Computed values

1. TaNb2Au6In3 [Cmmm]: GGA-PBEsol enthalpy of formation -0.14 eV atom⁻¹